{"formula": "tetragonal rutile tin(IV) oxide", "case": "Ag atom occupying a Sn lattice site (Ag_Sn), charge 0, spin 1/2, about C2h symmetry, nucleus: Sn with 6 O at 2.05 to 2.09 Å, 3.71 Å from the atom with the most spin, mean of 2 alike", "xc": "PBEsol on HSE06 geometries", "remark": "the isotropic part lacks core polarization", "isotropic ¹¹⁹Sn hyperfine coupling a [MHz]": -3.72, "axial ¹¹⁹Sn hyperfine coupling b (A∥ = a + 2b) [MHz]": -1.23}